Simulation summary

Crystal	Space group	System	Method	Typical distance from Ru to the nearest Ru [Å]	Typical distance from Ru to the nearest Zr [Å]	Typical distance from Ru to the nearest N [Å]	Typical distance from Zr to the nearest Zr [Å]	Typical distance from Zr to the nearest N [Å]	Typical distance from N to the nearest N [Å]
zirconium mononitride	Fm-3m	random substitution of zirconium by ruthenium, 12.0 per 100 lattice sites, or 24% of the Zr sites	PBEsol	3.26	2.90	2.10	3.11	2.19	3.00